According to DFT (r2SCAN), selenium replacing silicon at the Shockley partial of 90° character in Si (silicon) (Fd-3m) (Burgers vector 1/6⟨112⟩, line along ⟨110⟩, glide plane (111), core structure: glide set, with the double-period reconstruction, one defect per 15.4 Å of line) has a distance from Se to its nearest atom (at the core, charge 0) of 2.34 Å, a Löwdin charge of Se (at the core, charge 0) of -0.09 e, a distance of its best site from the core's centre (charge 0) of 0.6 Å and an excess Voronoi volume of its best site in the clean core (charge 0) of 0.8 %.